1. Br6CsLi2Y (space group P1, #1): HSE06 unit cell dimension a 7.408 angstrom, unit-cell parameter b 7.790 angstrom, c 7.950 angstrom